Formula & Space group & Case & Method & Remark & Result & measured \\
\hline
rutile TiO₂ & P4₂/mnm & (100)-oriented surface, 11.5 Å slab & rSCAN & doubtful: it includes the strain energy of another functional's geometry & surface energy per unit area 0.96 J m⁻² & TiO2 (rutile, P42/mnm): mean surface energy 2.2 J/m² (anhydrous surface) \\
Ba₂Se₃S & Pc & - & LDA & - & VRH shear modulus G 12.92 GPa; Young's modulus E in the Hill approximation 35.02 GPa; maximum zone-centre phonon frequency ω_max of the modelled cell 315.9 cm^-1; mixing enthalpy with respect to C2/c BaSe₂ and C2/c BaS₂ 11.21 meV atom⁻¹; ν (Hill average) 0.355; polycrystalline longitudinal sound velocity 3.383 km/s & - \\
Ti₃SiO₈ & P4̄m2 & - & PBEsol & - & average volume per atom 22.3 Å³ per atom & - \\
Sn₂CGe & Pmn2₁ & (100)-oriented surface, 7.8 Å slab & PBEsol & - & ⟨d_NN⟩ 2.266 Å; slab thickness between the outermost nuclei 6.994 Å; minimum interatomic distance 2.096 Å & - \\
GeSi₅ & Cm & P(Si) (site 1 of 10), sublattice concentration 1/30 & PBEsol & doubtful & energy of substitution 0.05 eV & - \\
Ge₇C & P4̄3m & - & PET-OMat-S (machine-learned potential) & - & formation energy 0.29 eV per atom & - \\
In2PAs & R3m & (11-20) surface, 4.2 Å film & r2SCAN+D4 & doubtful: it includes the strain energy of another functional's geometry & surface energy per unit area 0.60 J m⁻² & - \\
BaAl4 & I4/mmm & (100) surface, 11.4 Å film & PBE & - & surface energy per unit area 0.77 J m⁻² & - \\
Ba₂LaNbO₆ & C2/m & (010)-oriented surface, 9.2 Å slab & PW91 & - & computed direct band gap 2.030 eV & - \\
TaWN2 & Pmc21 & (010) surface, 5.8 Å film & PBE & - & DOS within ~0.2 eV of E_F 0.594 states/eV per atom & - \\
SrSnF₄ & R3̄m & - & PBEsol & - & length of lattice vector a 4.091 Å; c lattice constant 19.91 Å & - \\
GaNbO₄ & C2/m & (100)-oriented surface, 6.0 Å slab & PBEsol & - & surface energy per unit area 0.57 J m⁻² & - \\
Ag2PdSn & Pmn21 & (100) surface, 4.7 Å film & PBEsol & - & surface energy per unit area 0.91 J m⁻² & - \\
Mg₂TiGeO₆ & R3 & neutral V(Mg) (site 2 of 2), calculated in a cell of 40 atoms & r2SCAN & - & mean outward displacement of first-shell atoms from the defect site 0.108 Å; displacement d_max of the most displaced host atom 0.116 Å & - \\
ZrTi₃S₄O₄ & Cm & - & PBEsol & - & m_e* 1.53 m_0 & - \\
LuIn₃ & Pm3̄m & Zr(Lu), sublattice concentration 1/8 & PBEsol & - & length of lattice vector a 4.509 Å; mean dopant–neighbour distance over the 12 closest atoms 3.168 Å; relative change in volume per atom -0.721 % & - \\
Ti₄Pt₄Si₃Ge & P4̄3m & - & PBEsol & - & polycrystalline longitudinal sound velocity 5.402 km/s; transverse wave speed c_T in a polycrystalline solid 2.770 km/s; θ_D from elastic constants 360.8 K & - \\
TiW₄ & Fmmm & (010)-oriented surface, 4.5 Å slab & PBE & doubtful: it includes the strain energy of another functional's geometry & surface energy per unit area 3.02 J m⁻² & - \\
Mn2PAs & Pmc21 & (010) surface, 5.9 Å film & PBEsol & - & E_vac − E_F 3.82 eV & - \\
NaAlSi & P4/nmm & Sn(Al), sublattice concentration 1/8 & LDA & - & DOS within ~0.4 eV of E_F 0.179 states/eV per atom & - \\
tetragonal WSi₂ & - & (001)-oriented surface, 11.8 Å slab & PBEsol & doubtful: it includes the strain energy of another functional's geometry & surface energy per unit area 2.80 J m⁻² & - \\
Fe₃Si & Fm3̄m & As(Si), sublattice concentration 1/8 & PBEsol & - & length of lattice vector a 5.543 Å; mean dopant–neighbour distance over the 8 closest atoms 2.409 Å; relative change in volume per atom 0.635 % & - \\
α-Si₃N₄ & - & Al(Si) (site 1 of 2), sublattice concentration 1/12 & PW91 & doubtful: it includes the strain energy of another functional's geometry & energy of substitution 1.46 eV & - \\
In₂GaAlN₄ & P3m1 & neutral V(Ga), calculated in a cell of 32 atoms & PBE & - & net spin magnetic moment per cell 2.966 μB; largest on-site spin moment 0.463 μB & - \\